{"compound": "atomic H adsorbed on Ru(10-15) precovered with 1.8 (Cp) per nm²", "system": "1.69 nm² cell", "method": "rev-vdW-DF2", "minimum adsorbate–surface H–Ru distance [Å]": 1.88}